DFT results

compound  space group  case  functional  remark  formation enthalpy [eV per atom]  experiment
Na₂NiO₂  Immm  -  DFT (PBE)  -  -1.18  -
Ni₆MgAlC₂  P4/mmm  -  DFT (PBE)  -  -0.22  -
Cr₃Te₄  C2/m  -  DFT (PBE)  -  -0.17  -
Ge3Sb4  P63/m  -  DFT (PBE)  -  0.24  -
WMo₃N₄  P3m1  P3m1 ordering, 6% unlike pairs  DFT-LDA  -  -0.79  -
PbTi2SnO6  P4mm  -  r2SCAN meta-GGA  -  -2.54  -
MoSn₃S₈  R3̄m  -  PET-OMat-S (machine-learned potential)  -  -0.38  -
Hf₂N₂O  Cmc2₁  -  PW91  doubtful: it includes the strain energy of another functional's geometry  -2.01  -
VB  Fm3̄m  -  SevenNet-0 (machine-learned potential)  -  -0.37  VB (Cmcm): formation enthalpy = -138.49 kJ/mol (298 K)
Ta₂NbP₃  P6̄2c  -  PET-OMat-S (machine-learned potential)  -  -0.35  -
PtAuSn₆Bi₂  C2  -  DFT (PBEsol)  -  -0.18  -
PdNi₃GeSi  Pmma  -  PET-OMat-S (machine-learned potential)  -  -0.38  -